B-doped Σ5 (001) twist grain boundary in fcc Rh, lowest-energy site, one solute atom per 0.72 nm² | r²SCAN | solute-to-nearest-Rh distance for the B solute: 2.07 Å | q_Bader of the B solute: 0.21 e | Voronoi volume of the B solute: 9.4 Å³